DFT results

At the DFT-r2SCAN level, GaAgCu2Sc4 in R-3m shows an imaginary part of the interband dielectric function at 3 eV of 9.7 and an imaginary part of the interband dielectric function at 5 eV of 9.9. At the DFT-r2SCAN level, Li2Ag4P6O18·2H2O in P-1 shows a m*_DOS (electrons) of 0.59 m₀, a 300 K effective density of conduction-band states N_C of 1.1e+19 per cm³, an energy separation to the next conduction band of 1.78 eV, a m_h* of 14 m₀, a valence band DOS mass of 11 m₀ and a VB effective density of states at 300 K of 9.4e+20 per cm³. At the DFT-r2SCAN level, NbVIr2 in P4/mmm shows a plasma frequency of 4.85 eV, a √⟨v_F²⟩ of 5.00 ×10⁵ m/s, a bulk resistivity × electron mean free path of 11.6 ×10⁻¹⁶ Ω m², a minimum plasma frequency of 3.28 eV, an ω_p,max of 5.47 eV and a ρλ along the most favorable axis of 9.19 ×10⁻¹⁶ Ω m². At the DFT-r2SCAN level, Ta2HfN4 in Cmcm shows an imaginary part of the interband dielectric function at 3 eV of 3.5 and an imaginary part of the interband dielectric function at 5 eV of 7.9.